Computed values

Crystal, Symmetry, System, Method, Remark, Energy of formation [eV]
Al4Ti2Sc, "I4/mmm, no. 139", "neutral Ti on the Sc site (TiSc), vs. pure elements, 28 atoms/cell", r2SCAN, -, 0.7
YbPtSb, F-43m, "neutral Yb-on-Pt antisite, 24-atom cell, from the pure elements", r²SCAN+rVV10, -, 2.6
AgPd3Ca2Sb4, "P-4m2, no. 115", "neutral Ca on the Pd site (CaPd) (5-fold site), vs. pure elements, 30 atoms/cell", PBEsol, -, 1.3
Ti4Zr3HfN4, "Pm, no. 6", "neutral Zr self-interstitial (Zr_i), vs. pure elements, 24 atoms/cell", r2SCAN, -, 4.9
Ag15Pd, "P-6m2, no. 187", "neutral vacancy on the Ag sublattice (VAg) (site 1 of 5), Ag-rich limit, 32-atom supercell", LDA, doubtful: it includes the strain energy of another functional's geometry, 1.3
Co2TiSe3, "P2_1/m, no. 11", "neutral vacancy on the Se sublattice (VSe) (next to 2 Co and 2 Ti), vs. pure elements, 24 atoms/cell", SevenNet-l3i5 (machine-learned potential), doubtful: it includes the strain energy of another functional's geometry, 2.6
AuPd2Cr, "P4/mmm, no. 123", "neutral Au on the Pd site (AuPd), vs. pure elements, 32 atoms/cell", r²SCAN+rVV10, -, 0.1
W3Ta3B4, "C2, no. 5", "neutral vacancy on the B sublattice (VB) (site 3 of 3), vs. pure elements, 30 atoms/cell", r²SCAN+rVV10, doubtful: it includes the strain energy of another functional's geometry, 2.4
Al2Ga3Sc3N8, "P-4, no. 81", "neutral Sc on the Ga site (ScGa) (site 2 of 2), vs. pure elements, 32 atoms/cell", PBEsol, -, -2.0
aluminum, "P31m, no. 157", "neutral lattice vacancy (VAl) (site 1 of 4), vs. pure elements, 54 atoms/cell", PBEsol, -, 0.6
Ti4BN2, Cmcm, "neutral B vacancy, 42-atom cell, from the pure elements", r2SCAN, -, 2.0
Al4Ga3As7, "R3, no. 146", "neutral vacancy on the As sublattice (VAs) (site 3 of 3), vs. pure elements, 28 atoms/cell", r2SCAN, -, 4.7
TaLaN2O, "Pmc2_1, no. 26", "neutral vacancy on the Ta sublattice (VTa), vs. pure elements, 40 atoms/cell", PBEsol, doubtful, 13.0
NbZrNO3, "P2_1, no. 4", "neutral vacancy on the N sublattice (VN), vs. pure elements, 24 atoms/cell", HSE06, -, 2.9
Sn2NaKCl6, "R3, no. 146", "neutral Sn self-interstitial (Sn_i), vs. pure elements, 30 atoms/cell", PET-OMat-S+D3(BJ) (machine-learned potential), -, 1.3
SnGeSi14, "P1, no. 1", "neutral vacancy on the Si sublattice (VSi) (site 11 of 14), vs. pure elements, 48 atoms/cell", r2SCAN, doubtful, 3.8
Zn3MgSi2O8, "Imm2, no. 44", "neutral vacancy on the O sublattice (VO) (next to 1 Mg, 1 Si and 2 Zn), vs. pure elements, 28 atoms/cell", r²SCAN+D4, doubtful: it includes the strain energy of another functional's geometry, 5.8
Cd6SnO8, Fm-3m, "neutral H interstitial, 30-atom cell, from the pure elements", r2SCAN, doubtful, 0.3
FeHf6Ge2, "P31m, no. 157", "neutral vacancy on the Hf sublattice (VHf) (14-fold site), vs. pure elements, 27 atoms/cell", TM, doubtful: it includes the strain energy of another functional's geometry, 3.2
Fe3RuSr4O12, "P4/mmm, no. 123", "neutral B at an interstitial site (B_i), vs. pure elements, 40 atoms/cell", r2SCAN, doubtful, 0.6
YBa2B2O6Cl, "P2_1/m, no. 11", "neutral vacancy on the O sublattice (VO) (site 2 of 4), vs. pure elements, 48 atoms/cell", r²SCAN+rVV10, doubtful: it includes the strain energy of another functional's geometry, 6.7
HfZrCGe, P-6m2, "neutral Zr-on-Ge antisite (next to 6 Hf), 32-atom cell, from the pure elements", r2SCAN, -, 2.4
ZnLa2Ge, "Fm-3m, no. 225", "neutral Zn on the La site (ZnLa), vs. pure elements, 32 atoms/cell", vdW-DF2, doubtful: it includes the strain energy of another functional's geometry, 0.3
Sn2Ta2S7Se, "P3m1, no. 156", "neutral S on the Sn site (SSn) (site 2 of 2), vs. pure elements, 48 atoms/cell", rVV10, -, 2.4